Computed values

Within ωB97M-V/SMD//B3LYP-D4 with no outer waters, [Ti(C7H4O3)(OH)2(H2O)2](aq) (distorted octahedral, singlet, ligand bound by 1 carboxyl O and 1 phenolic O; ligand, in any protonation state: salicylate) is found to have a Wiberg bond order from Ti to the ligand's phenolic O of 0.67, a Ti–O(carboxyl) Wiberg bond index of 0.64, a lowest Ti–hydroxide bond order (Wiberg) of 0.99, a Ti–OH Wiberg bond order (highest value) of 1.03, a WBI_min(Ti–OH2) of 0.22 and a highest Wiberg bond index (WBI) between Ti and a coordinated water molecule of 0.31.

Within ωB97M-V/SMD//B3LYP-D4 with no outer waters, [Ti(C9H6NO)(OH)3(H2O)](aq) (distorted octahedral, singlet, ligand bound by 1 phenolic O and 1 ring N; ligand, in any protonation state: 8-hydroxyquinolinate) is found to have a Wiberg bond order from Ti to the ligand's phenolic O of 0.59, a Ti–N(ring) Wiberg bond index of 0.32, a lowest Ti–hydroxide bond order (Wiberg) of 0.89, a Ti–OH Wiberg bond order (highest value) of 0.95 and a Wiberg bond index between titanium and the aqua ligand of 0.21.